Within r2SCAN+U, Na2Ni3O5 in P-1 is found to have a site magnetic moment (max.) of 1.67 μ_B, a μ0M of 0.00 T and an energetic preference for ferromagnetism over the lowest-lying alternative ordering of -42 meV per magnetic atom.
K3CoCl5 in Pnma was studied in r2SCAN+U+rVV10, where its site magnetic moment (max.) equals 2.56 μ_B, its μ0M equals 0.00 T and its energetic preference for ferromagnetism over the lowest-lying alternative ordering equals -1 meV per magnetic atom.
Within r2SCAN+U, FeAlTiO₅ in C2/m, monoclinic is found to have an average volume per atom of 11 Å^3/atom.
Within DFT (r2SCAN), a (110)-oriented surface of LiLa₄CuO₈ in Cmmm, orthorhombic is found to have a specific surface energy of 1.0 J/m2.